First-principles data

crystal, symmetry, theory, remark, ΔH_mix relative to V₃Mo (Immm) and Nb₃Mo (Immm) [meV/atom]
monoclinic Mo1 Nb1 V2, C2, DFT (LDA), doubtful: it includes the strain energy of another functional's geometry, 47.23